ordered Sn0.5Si0.5O2 (Cmmm), (010) slab, 6.4 Å film | PBE0@PBE | E_vac − E_CBM 5.2 eV
Sb2Te2S, sheet | r2SCAN | E_vac − E_CBM 4.2 eV
SnSb2Te4, two-dimensional structure | rSCAN | E_vac − E_CBM 4.3 eV
W3SeS5, two-dimensional structure | HSE06 (remark: doubtful) | E_vac − E_CBM 3.4 eV
AgSnSe2 (R-3m), (11-20) surface, 8.1 Å film | PBE | E_vac − E_CBM 4.7 eV
ordered InP0.75As0.25 (Cm), (010) slab, 8.4 Å film | PBEsol | E_vac − E_CBM 3.9 eV
α-cesium perrhenate, (001) slab, 7.3 Å film | LDA | E_vac − E_CBM 3.3 eV
germanium diselenide (I-42d), (110) slab, 12.9 Å film | PBE | E_vac − E_CBM 4.7 eV
SnSi2 (P3m1), (11-20) slab, 4.1 Å film, hydrogen-capped | r2SCAN+D3(BJ) | E_vac − E_CBM 2.9 eV
ordered Ga0.5Al0.5N (P3m1), (11-20) slab, 7.9 Å film | PBE0@PBE | E_vac − E_CBM 3.0 eV
trigonal lithium hexafluorozirconate, (10-10) slab, 4.3 Å film | LAK | E_vac − E_CBM 1.7 eV
WSSe, two-dimensional structure | r2SCAN (remark: doubtful) | E_vac − E_CBM 4.0 eV
Al2PSb (R3m), (11-20) surface, 10.3 Å film | PBE | E_vac − E_CBM 4.4 eV
lanthanum oxyiodide (P4/nmm), two-dimensional structure, 1 layer | HSE06@PBE | E_vac − E_CBM 1.8 eV
Si3Ge2Sn (P3m1), (11-20) slab, 8.1 Å film, hydrogen-capped | HSE06@PBE | E_vac − E_CBM 3.1 eV
ZrPI (P3m1), two-dimensional structure, 2 layers | HSE06 (remark: doubtful) | E_vac − E_CBM 6.0 eV
ordered K0.5Li0.5AuS (Amm2), (010) slab, 8.8 Å film | PBE (remark: doubtful: the cells may differ in a second way, such as a distortion that only some of them made, so their differences needn't come from the stated change) | E_vac − E_CBM 2.6 eV
matlockite-type SrFBr, (100) slab, 10.5 Å film | revPBE | E_vac − E_CBM 1.4 eV
2H-tin disulfide, two-dimensional structure, 2 layers | HSEsol | E_vac − E_CBM 5.1 eV [observed: SnS2 (P-3m1): electron affinity = 4.16 eV (single crystal, 300 K, slight surface contamination, possible band bending, XPS and IPES)]
Bi5SbTe9 (Cm), two-dimensional structure, 1 layer | PBE0@PBE | E_vac − E_CBM 4.0 eV
ordered Cd0.5Hg0.5Se0.5Te0.5 (R3m), (11-20) slab, 6.8 Å film | PW91 | E_vac − E_CBM 3.9 eV
HfNbO4 (Pmmn), (010) slab, 7.2 Å film | PBE | E_vac − E_CBM 3.2 eV
Ge3Si2C (Imm2), (100) slab, 3.6 Å film | PBE+D3 | E_vac − E_CBM 4.5 eV
HgZn2Se3 (Imm2), (100) surface, 4.1 Å film | HSE06@PBE | E_vac − E_CBM 3.5 eV
calcium telluride, film with its surfaces parallel to the (110) planes, about 9 Å thick, with Zn for the outermost Ca | HSE06 (remark: doubtful: the step to a band edge, which was taken from another method's bands, may not hold here) | E_vac − E_CBM 5.2 eV
Janus SnSSe (P3m1), two-dimensional structure, 2 layers | HSE06 (remark: doubtful) | E_vac − E_CBM 4.9 eV
GaAlP2 (I-42d), (110) surface, 5.8 Å film | r2SCAN+D3(BJ) | E_vac − E_CBM 5.0 eV
In2GaAs3 (P3m1), (11-20) slab, 4.2 Å film | PBEsol | E_vac − E_CBM 3.7 eV
Fe2O3 (R-3c), (0001) surface, 8.9 Å film | PBE+U (remark: doubtful) | E_vac − E_CBM 2.5 eV [observed: Fe2O3 (α, R-3c): electron affinity = 4.5 eV]
Sb2SeTe2 (R3m), two-dimensional structure, 1 layer | PBE+D3(BJ) (remark: doubtful) | E_vac − E_CBM 4.6 eV
Sn2Ge3SeTe4 (Cm), (010) surface, 8.5 Å film | r2SCAN (remark: doubtful: the k-mesh, or the interpolation on it, may be too coarse) | E_vac − E_CBM 4.0 eV
ordered In0.5Al0.5P0.5As0.5 (R3m), (11-20) slab, 6.1 Å film | PBE | E_vac − E_CBM 4.9 eV